With r²SCAN, we obtain for Ta3GeC2 (space group P6_3/mmc) a formation energy of -0.6 eV atom⁻¹.
With r²SCAN, we obtain for Ni3Lu2Si (space group P6_3/mmc) a modulus of elasticity in shear of 78 GPa and a Young's modulus of elasticity of 197 GPa.
Calculations on AlSiPo (space group R-3m) with r²SCAN yield an incompressibility of 24 GPa.
With a search for hops corrected in HSE06 (with a learned potential, which alone relaxed some or all structures), we obtain for Ba3In2O6 (space group I4/mmm) (ion: H, by: interstitial, directions: 3) a HSE06 3D percolation barrier for interstitial H migration of 0.776 eV.